Calculated properties

crystal; space group; method; electronic DOS in a window of about ±0.2 eV centered on the Fermi energy [states/eV per atom]
Ga2RhMg3; Immm; MS-PBEl; 0.467
TiRu2Ge; Fm-3m; LDA; 0.051